Simulation summary

crystal, space group, method, energy of mixing from SrS and SrSe in the Fm-3m structure [meV/atom]
Sr2SeS, P4/mmm, MS2, 14.60